Task: estimate the LAK ΔSCF on r²SCAN geometries result for an O atom (neighbours Ga at 1.88 Å (which has 5 O), Zn at 1.95 Å (4 O), In at 2.11 Å (6 O); 2.21 Å from the defect) at an O vacancy (charge +2; the missing O was bonded to 1 In and 2 Ga; nearest metals Ga at 2.1 Å, Ga at 2.2 Å, In at 2.8 Å, In at 3.4 Å and In at 3.5 Å) in amorphous oxide with a metal composition of In:Ga:Zn = 3:1:1 (remark: not checked against measurements; a learned potential made the glass; without the cell's charged background, about 0.2 eV higher per unit of positive charge).
Answer: O 1s core-level shift (CLS) from the mean O binding energy in the pristine film -0.09 eV

Q: What does HSE06 ΔSCF on r²SCAN geometries give for an O atom (neighbours Zn at 1.90 Å (which has 4 O), Zn at 1.96 Å (3 O), In at 2.05 Å (6 O), Zn at 2.29 Å (4 O); 2.52 Å from the defect) at an O vacancy with one H 2.3 Å away (charge -1; as H on metal; the missing O was bonded to 1 In and 3 Zn; the metals nearest to the vacant site are In at 1.9 Å, Zn at 2.0 Å, Zn at 2.2 Å, Zn at 2.2 Å and In at 3.0 Å) in amorphous In-Zn oxide (In:Zn = 1:1) (remark: not checked against measurements; a learned potential made the glass; it may ionize in a larger cell; metals trap two of the electrons, and in HSE06 such forms are almost never as stable as charge +1; without the cell's charged background, about 0.2 eV higher per unit of positive charge)?
A: The O 1s core-level shift (CLS) from the mean O binding energy in the pristine film is -0.29 eV.

Task: estimate the r²SCAN ΔSCF on r²SCAN+rVV10 geometries result for an O atom (in C6H15HfO3; bonded to C and Hf; one of 3 alike) of the adsorbed product of the step O-H* + Hf(OEt)4 → O-Hf(OEt)3* + EtOH on α-cristobalite SiO2(101) with 4.9 single silanols per nm² (coverage 0.61 per nm²) (remark: not checked against measurements; the product may have lower forms).
Answer: core-level O 1s binding-energy shift (relative to O bonded to C and Hf in gaseous Hf(OEt)4, a mean over 4 such atoms) 0.00 eV, initial-state part of the O 1s shift (relative to O bonded to C and Hf in gaseous Hf(OEt)4, a mean over 4 such atoms) 0.58 eV and final-state (screening) part of the O 1s shift (relative to O bonded to C and Hf in gaseous Hf(OEt)4, a mean over 4 such atoms) -0.58 eV

Task: estimate the r²SCAN ΔSCF on r²SCAN+rVV10 geometries result for an O atom (bonded to C and Ti) of intact adsorbed Ti(OMe)4 on clean Si-Co-Si trilayer-terminated CoSi₂(111) (at a coverage of 0.91/nm²) (remark: not checked against measurements; the hole is probably overscreened in this small cell).
Answer: core-level O 1s binding-energy shift (relative to O bonded to C and Ti in gaseous Ti(OMe)4, after adding the adsorbate-free surface's work function) -0.01 eV and final-state (screening) part of the O 1s shift (relative to O bonded to C and Ti in gaseous Ti(OMe)4, after adding the adsorbate-free surface's work function) -2.21 eV

Task: estimate the LAK ΔSCF on r²SCAN geometries result for the O atom (of those within 4 Å) whose 1s level changes most at an O vacancy (charge 0) in amorphous oxide with a metal composition of In:Ga:Zn = 1:1:4 (remark: not checked against measurements; a learned potential made the glass; some sites may ionize in a larger cell; some sites include a lasting rearrangement of the glass).
Answer: mean O 1s core-level binding-energy shift over the 3 sites bonded to 1 In, 1 Ga and 2 Zn (relative to the O mean in the defect-free film) 0.06 eV and O 1s ⟨ΔE_b⟩ over the 5 sites with bonds to 4 Zn (zero at the mean O binding energy of the film without defects) -0.05 eV

Task: estimate the r²SCAN ΔSCF on r²SCAN+rVV10 geometries result for an O atom (bonded to C; O-C 1.15 Å; one of 2 alike) of intact adsorbed Mo(CO)6 on bare C54-TiSi2(001) (coverage 0.64 per nm²) (remark: not checked against measurements; the thin slab distorts; the surface is metastable, as it has a lower form; at best metastable, as a reacted form is lower; a charge-transfer final state, so the main line may lie higher).
Answer: core-level shift (CLS) of O 1s, after addition of the surface's pre-adsorption work function, with respect to O bound to C in the free hexacarbonylmolybdenum(0) molecule -3.31 eV and final-state (screening) part of the O 1s shift (relative to O bonded to C in gaseous hexacarbonylmolybdenum, after adding the adsorbate-free surface's work function) -2.12 eV

Q: What does r²SCAN ΔSCF give for La on Hf's site next to W on Hf's site in monoclinic HfO2 (space group P21/c) (charge +1, atom: O with 1 W at 1.86 Å, 1 Hf at 2.23 Å and 1 La at 2.48 Å, 1.9 Å from the defect) (remark: such values missed their lab check)?
A: The O 1s core-level shift relative to the same site in the perfect crystal is 0.78 eV, the ΔE_B(O 1s) relative to the perfect-crystal O site average is 0.54 eV, the O 1s initial-state CLS vs. the equivalent site in defect-free bulk is 1.27 eV and the ΔE_B(O 1s) due to final-state effects (vs. the same site in the pristine host) is -0.49 eV.

Q: What does r²SCAN ΔSCF give for an O atom (neighbours Ga at 1.86 Å (which has 5 O), Ga at 1.88 Å (4 O), Zn at 2.03 Å (5 O); 3.64 Å from the defect) at interstitial H (charge -1; as H on metal; nearest metals Zn at 1.6 Å, Zn at 1.8 Å, Ga at 3.1 Å, Ga at 3.2 Å and Zn at 3.3 Å) in amorphous Ga-Zn oxide (Ga:Zn = 1:1) (remark: not checked against measurements; a learned potential made the glass; usually not the lowest form at this charge; without the cell's charged background, about 0.2 eV higher per unit of positive charge)?
A: The O 1s core-level shift (CLS) from the mean O binding energy in the pristine film is -0.68 eV.

Task: estimate the PBEsol ΔSCF on HSE06 geometries result for an O atom (bonded to 1 H at 0.99 Å and 2 Al at 1.82 to 1.83 Å; bonded to the added H; 4.6 Å into the amorphous Al2O3 from the interface) at an O vacancy with added 2 H (charge +2; 3.0 Å into the amorphous Al2O3 from the interface) in a stack of amorphous Al₂O₃ film on amorphous SiO₂ (remark: atoms' shifts narrowly missed their lab check; one small model of the interface).
Answer: defect-induced shift in the O 1s binding energy of the same atom 4.31 eV, O 1s chemical shift due to initial-state effects, relative to the same atom in the defect-free system 3.88 eV and final-state component of the O 1s CLS vs. the same atom in the defect-free cell 0.43 eV

Q: What does PBEsol ΔSCF on r²SCAN geometries give for an added O atom (bonded to 1 Hf at 1.97 Å and 3 Ti at 2.01 to 2.09 Å; 0.9 Å outside the electrode's outer plane) at interstitial O (0.9 Å outside the electrode's outer plane) in a stack of monoclinic HfO2(001) between TiN(111) electrodes (remark: atoms' shifts narrowly missed their lab check; one small model of the interface; the shift's zero is unsure by a few tenths of an eV)?
A: The O 1s binding energy minus its mean over atoms 3 to 5.5 Å from the metal in monoclinic HfO₂(001) without the defect is -0.24 eV, the frozen-orbital (initial-state) contribution to the O 1s BE shift relative to the mean line of defect-free monoclinic HfO₂(001) at 3–5.5 Å from the metal is 0.02 eV and the final-state contribution to the O 1s core-level shift relative to the average line 3 to 5.5 Å from the metal in defect-free monoclinic HfO₂(001) is -0.26 eV.

Q: What does r²SCAN ΔSCF give for N at the C position neighboring O at the C position (NC–OC) in 4H-carborundum (space group P6₃mc) (4H polytype, charge -1, on the C site with 4 Si at 1.89 Å and the C site with 4 Si at 1.88 to 1.90 Å, atom: O with 2 Si at 1.64 to 1.66 Å, part of the defect) (remark: such values missed their lab check)?
A: The ΔE_B(O 1s) relative to O_C (q = +2) is -3.74 eV, the initial-state contribution to the O 1s core-level shift relative to substitutional O on the C site in charge state +2 is -4.29 eV and the final-state relaxation contribution to the O 1s BE shift (reference: O on the C sublattice at charge +2) is 0.55 eV.

Task: estimate the PBEsol ΔSCF on HSE06 geometries result for an O atom (bonded to 2 Si at 1.64 Å with an angle of 166°; 2.2 Å from the defect's centre; 0.4 Å into the amorphous Si4O5N2 from the interface) at an N vacancy (charge 0; spin moment 1 μB; 0.4 Å into the amorphous Si4O5N2 from the interface) in a stack of Si₄O₅N₂ on (001)-oriented Si (remark: atoms' shifts narrowly missed their lab check; one small model of the interface; the mean of any spin-split line).
Answer: ΔBE(O 1s) vs. the interior mean of defect-free amorphous Si₄O₅N₂ -0.67 eV

Task: estimate the HSE06 ΔSCF on r²SCAN+rVV10 geometries result for an O atom (in C5H7O2; bonded to C; accepting 2 H bonds from O) of reacted acetylacetone (enol) (split into C5H7O2 (on Zr) and H (on O)) on hydroxylated (001) surface of monoclinic ZrO₂ with 7.5 bridging OH groups per nm² (at a coverage of 0.93/nm²) (remark: not checked against measurements; other products may be lower).
Answer: shift in oxygen 1s binding energy from that of oxygen bonded to carbon in acetylacetone vapor -1.16 eV

Task: estimate the PBEsol ΔSCF on HSE06 geometries result for an O atom (bonded to 2 Si at 1.60 to 1.64 Å with an angle of 118°; 1.5 Å into the amorphous SiO2 from the interface) in a stack of amorphous SiO2 on β-Ga2O3(001) (remark: atoms' shifts narrowly missed their lab check; one small model of the interface; includes this model's interface dipole).
Answer: O 1s CLS vs. the average BE in the β-Ga₂O₃ interior 0.79 eV, initial-state part of the O 1s shift (relative to the mean line inside the β-Ga2O3) -0.45 eV and final-state (screening) part of the O 1s shift (relative to the mean line inside the β-Ga2O3) 1.24 eV

Task: estimate the HSE06 ΔSCF on r²SCAN geometries result for an O atom (neighbours Ga at 1.94 Å (which has 3 O), Zn at 2.03 Å (4 O), In at 2.19 Å (5 O), In at 2.25 Å (6 O); 3.37 Å from the defect) at an O vacancy holding one H (charge -1; as H on metal; the missing O was bonded to 1 In, 1 Ga and 2 Zn; nearest metals Zn at 1.6 Å, Ga at 1.7 Å, Zn at 2.0 Å, In at 2.6 Å and Zn at 3.2 Å) in amorphous oxide with a metal composition of In:Ga:Zn = 4:2:3 (remark: not checked against measurements; a learned potential made the glass; it may ionize in a larger cell; metals trap two of the electrons, and in HSE06 such forms are almost never as stable as charge +1; without the cell's charged background, about 0.2 eV higher per unit of positive charge).
Answer: O 1s core-level shift (CLS) from the mean O binding energy in the pristine film 0.10 eV

Q: What does r²SCAN ΔSCF on HSE06 geometries give for an O atom (bonded to 1 H at 1.05 Å and 2 Si at 1.72 to 1.73 Å; bonded to the added H; 4.2 Å into the amorphous SiO2 from the interface) at interstitial H (charge +1; 4.8 Å into the amorphous SiO2 from the interface) in a stack of SiO₂ on Si₀.₇₅Ge₀.₂₅(001) pseudomorphic to Si (remark: atoms' shifts narrowly missed their lab check; one small model of the interface; the alloy is an ordered stand-in)?
A: The ΔBE(O 1s) vs. the interior mean of defect-free amorphous SiO₂ is 2.88 eV.